Calculated properties

[PBEsol] KTaO3 (Pm-3m), -2.4% uniaxial strain along [001]: strain-induced change in total energy = 10.70 meV atom⁻¹, tension-positive uniaxial stress = -11.69 GPa
[r²SCAN+D3(BJ)] HfSnS2Te2 (P3m1): electronic DOS in a window of about ±0.2 eV centered on the Fermi energy = 0.175 states/eV per atom
[r²SCAN] Be2Zn3S4Se (I-4m2): lattice parameter a = 3.691 Å, c-axis length = 26.44 Å, crystallographic density Dx = 3.885 g/cc, mean NN distance = 2.247 Å, distance from beryllium to the closest atom in its first coordination shell = 2.163 Å, maximum first-shell Be–neighbour separation r_max = 2.246 Å
[r²SCAN] Ga2Al2P3As (P3m1), on the lattice of Ga2Al2P3Sb: calculated minimum direct band gap = 1.360 eV
[MACE-MPA-0+D3(BJ) (machine-learned potential)] Cs2LiIrO6 (Fm-3m) (remark: without LO-TO splitting): top zone-centre optical mode = 692 cm^-1
[rev-vdW-DF2] ZnFe7N2 (I4/mmm): electronic DOS in a window of about ±0.2 eV centered on the Fermi energy = 0.903 states/eV per atom, spin polarization near the Fermi level = -50.73 %, maximum site-projected spin moment = 2.789 Bohr magnetons
[PBEsol+D3(BJ)] RbNa2P (Pmmn): calculated minimum direct band gap = 0.440 eV
[LDA] In2Ga2N3As (Pmm2), +2.4% biaxial strain in the (010) plane: electronic DOS in a window of about ±0.2 eV centered on the Fermi energy = 0.131 states/eV per atom, strain-induced change in total energy = 12.59 meV atom⁻¹, mean in-plane stress (negative in compression) = 5.104 GPa
[PBEsol+D3(BJ)] Ba2AgAu4As3 (P-4m2): volume = 22 Å³/atom
[vdW-DF3-opt1] CsMg4PAs2 (P4/mmm), +2% biaxial strain in the (100) plane: strain-induced change in total energy = 4.406 meV atom⁻¹, mean in-plane stress (negative in compression) = 1.352 GPa
[TASK] Mg6CdO7 (R-3m): CBM effective mass = 0.83 m_e
[PBEsol] NiZrF6 (Fm-3m), -1.5% biaxial strain in the (001) plane: maximum site-projected spin moment = 1.703 Bohr magnetons, strain-induced change in total energy = 5.714 meV atom⁻¹, mean in-plane stress (negative in compression) = -4.032 GPa